First-principles data

| Compound | Space group | Case | Method | Remark | Surface energy [J/m²] |
|---|---|---|---|---|---|
| wurtzite BP (10-10) | - | film 8.3 angstroms in thickness | GGA-PBEsol | - | 1.7 |
| Sc2AlN3 (001) | Immm | film 4.6 angstroms in thickness | GGA-PBEsol | - | 3.2 |
| MgZnTe2 (11-20) | R3m | film 6.6 angstroms in thickness | GGA-PBEsol | - | 0.4 |
| ferroelectric LiTaO3 | R3c | (11-20) surface, 10.3 Å film | GGA-PBE | doubtful: it includes the strain energy of another functional's geometry | 1.1 |
| TaMo | Cmmm | (100) surface, 9.7 Å film | EAM (force field) | - | 2.5 |
| MnCoPd2 (110) | Pmmm | film 6.7 angstroms in thickness | GGA-PBE | - | 1.5 |
| Pd2GaSb | Pmn21 | (100) surface, 5.6 Å film | GGA-PBEsol | - | 1.2 |
| MoGe2 (100) | Pnma | film 9.5 angstroms in thickness | DFT-LDA | doubtful: it includes the strain energy of another functional's geometry | 2.2 |
| HfNbCN (11-20) | R3m | film 4.7 angstroms in thickness | rev-vdW-DF2 | doubtful: it includes the strain energy of another functional's geometry | 3.4 |
| PtAl (101) | P4/mmm | film 12.8 angstroms in thickness | WC | doubtful: it includes the strain energy of another functional's geometry | 1.2 |
| In2GaAlSb4 (010) | Cm | film 6.8 angstroms in thickness | PW91 | doubtful: it includes the strain energy of another functional's geometry | 0.5 |
| FeAlF5 (100) | Immm | film 3.6 angstroms in thickness | vdW-DF-C09 | doubtful: it includes the strain energy of another functional's geometry | 0.7 |